DFT results

At the r2SCAN+rVV10 level, HfI4(ads) on surface-fluorinated monoclinic-phase HfO2(-111) with 18.3 F per 100 Å² (coverage 0.76 per nm², intact) (remark: the surface is metastable, as it has a lower form; at best metastable, as a reacted form is lower in r2SCAN+rVV10; a bond of the surface opens) shows a length of the shortest adsorbate-to-surface I-Hf bond of 2.96 Å, a length of the shortest adsorbate-to-surface Hf-F bond of 2.18 Å and a largest Δd(Hf-I) on adsorption of 0.400 Å.